Computed values

formula; system; theory; remark; result
P63/mmc InSe(0001) on P-3m1 Pr2O2Se(0001); -; r2SCAN+rVV10 with HSE06 band edges; 4f levels left out; "valence offset (film less substrate) -1.06 eV; conduction offset (film less substrate) -2.94 eV"
largely disordered Pb3Nb deposited on amorphous Al2O3, with 2 interfacial O atoms per nm²; -; r2SCAN; "a learned potential made the glass; this method failed its lab check"; effective work function 4.433 eV
YSi deposited on Si(100), with Sn segregated at the interface; -; r2SCAN; -; interface energy 0.85 J/m²
SiGe(110) (F-43m)/BaO2(001) (I4/mmm) junction; -; r2SCAN+rVV10; -; "work of separation 1.43 J/m²; shortest distance across 1.57 Å; interface dipole 0.70 eV"
R-3m KPrTe2(10-14) on P-4m2 InGaAs2(112) [zincblende (110)]; -; r2SCAN+rVV10 with HSE06 band edges; 4f levels left out; "valence offset (film less substrate) -0.47 eV; conduction offset (film less substrate) 0.57 eV"
PdCoO2 deposited on InGaP2(001); -; r2SCAN; -; interface energy -1.65 J/m²
largely disordered RuZr deposited on amorphous Al2O3, with 2 interfacial O atoms per nm²; -; r2SCAN; "a learned potential made the glass; this method failed its lab check"; effective work function 3.667 eV
PtAl2 deposited on ZnSe(001); -; r2SCAN; -; interface energy 0.89 J/m²
F-43m CdTe(110) on R-3m RbNdSe2(10-14); -; r2SCAN+rVV10; -; "work of separation 0.39 J/m²; shortest distance across 2.72 Å; interface dipole 0.87 eV"
LaOBr(001) (P4/nmm)/Lu2O3(110) (Ia-3) junction; -; r2SCAN+rVV10; -; "work of separation 0.32 J/m²; shortest distance across 3.10 Å; interface dipole -0.10 eV"
Ca-terminated CaZrO3(010) (orthorhombic perovskite type) covered by Pb(001); -; r2SCAN+rVV10 with HSE06 band edges; -; electron barrier 2.23 eV
NiSi2 deposited on Ga2AsP(110); -; r2SCAN; -; interface energy 0.97 J/m²
crystalline Hf3NbC4 deposited on amorphous Al2O3, with 4.5 interfacial O atoms per nm²; -; r2SCAN; "a learned potential made the glass; this method failed its lab check"; effective work function 3.823 eV
Ti3Sb on CdTe(001); -; r2SCAN; -; interface energy 0.30 J/m²
MgGeP2(110) (I-42d)/SrMg2Sb2(0001) (P-3m1) junction; -; r2SCAN+rVV10; -; "work of separation 0.79 J/m²; shortest distance across 2.46 Å; interface dipole 0.93 eV"
La2SiO5(100) (P21/c)/Ta(100) (Im-3m) junction; -; r2SCAN+rVV10; this method missed its lab check; "static permittivity of the film's bulk crystal along the normal 13.4; electronic permittivity of the film's bulk crystal along the normal 3.68"
NbB(010) (CrB type) covered by Zn(0001); -; r2SCAN+rVV10; -; "work of separation 3.18 J/m²; work of adhesion (at most twice the metal's surface energy) 1.15 J/m²; contact angle 0 degrees; spacing 2.12 Å"
HoS(100) (Fm-3m)/HfO2(110) (Fm-3m) junction; -; r2SCAN+rVV10; this method failed a lab check: work of separation; work of separation 1.21 J/m²
Fm-3m ZrO2(110), distorted by relaxation, on Pm-3m RuAl(110); -; r2SCAN+rVV10; this method missed its lab check; electronic permittivity of the film along the normal 5.11
K2PtCl6(110) (Fm-3m)/TiCoSb(110) (F-43m) stack; -; r2SCAN+rVV10 with HSE06 band edges; -; "valence offset (film less substrate) -2.16 eV; conduction offset (film less substrate) -0.64 eV"
Sb2S3(101) (Pnma)/LiF(100) (Fm-3m) junction; -; r2SCAN+rVV10; -; "work of separation 0.17 J/m²; shortest distance across 2.71 Å; interface dipole 0.29 eV"
ScB2 deposited on GaN(10-10); -; r2SCAN with HSE06 band edges; this method failed its lab check; "electron barrier 0.95 eV; hole barrier 2.21 eV"
ZrW2 deposited on GaN(000-1); -; r2SCAN; -; interface energy -0.21 J/m²
Ga substituting for Al or In at the In0.5Al0.5As/InP(001) interface; 0.72×10¹⁴ atoms/cm²; r2SCAN; -; "segregation energy (from the interior of InP) -0.03 eV; segregation energy (from the interior of In0.5Al0.5As) -0.10 eV; shift of the band offsets (In0.5Al0.5As less InP) 0.00 eV"